Computed values

Formula; Symmetry; Method; ε(0); measured
BaZnB2O5; C2; r2SCAN; 7.6; -
orthorhombic AcBN2; #36; r2SCAN; 19.8; -
B-O5Ta2; -; r2SCAN; 32.2; O5Ta2 (phase not stated): static permittivity = 25 (298 K, approximate)
trigonal Be2F5Rb; #150; r2SCAN+rVV10; 4.4; -
monoclinic CuScSe2; #12; r2SCAN; 18.4; -
NbO2Cl; Pnma; r2SCAN+rVV10; 20.8; -
monoclinic MoO6W; #7; r2SCAN+rVV10; 48.0; -
BaCr2O7; C2/c; r2SCAN; 8.6; -
AcScO3; R3m; r2SCAN+rVV10; 16.5; -
Cs2B2S3O13; P21/c; r2SCAN+rVV10; 5.7; -
orthorhombic Na2O9Si2Ti2; #60; HSE06; 14.2; -
rhombohedral HgLi4P2; #166; r2SCAN+rVV10; 9.4; -
rhombohedral CaGaMg2N3; #160; r2SCAN; 15.7; -
trigonal O7Se2Ti; #143; r2SCAN+rVV10; 15.3; -
monoclinic AlCuO8S2; #12; r2SCAN; 5.6; -
WO2F2; Fmm2; r2SCAN+rVV10; 9.0; -
SrZrN2; R-3m; r2SCAN+rVV10; 136.7; -
orthorhombic BrN3Pb; #62; r2SCAN+rVV10; 32.5; -
tetragonal KLi2NbS4; #121; r2SCAN; 8.7; -
orthorhombic BrIn; #63; r2SCAN+rVV10; 46.2; static permittivity = 34.7
PbSnF4; P2/c; r2SCAN+rVV10; 27.8; -
tetragonal LiO9ReV2; #85; r2SCAN; 20.9; -
LiNbO3-type MgO3Ti; #161; r2SCAN; 21.9; MgO3Ti (R-3): static permittivity = 16
monoclinic Cl2HfK4Te3; #11; r2SCAN+rVV10; 10.3; -